Calculations on Ir4Pd5 [I4/mmm] with r²SCAN+rVV10 yield a theoretical bandgap of 0.00 eV. With TM, we obtain for a (010)-oriented film of VRh₅ (≈11 Å thick, Rh → Ir substitution at the outermost Rh sites) a theoretical bandgap of 0.00 eV. Calculations on the (100) surface of SrPdAl3 [I4mm] (10.8 Å film) with r2SCAN yield a theoretical bandgap of 0.00 eV. Calculations on Ti₃MnCo₄ [Im-3m, No. 229] with PBEsol+DMFT yield a theoretical bandgap of 0.00 eV.